Within ωB97M-V//ωB97X-D3(BJ), the gas-phase dissociation Hf(OMe)4(CO)⁺ → Hf(OMe)4 + CO⁺ (remark: not checked against measurements) is found to have a dissociation energy at 0 K of 5.62 eV.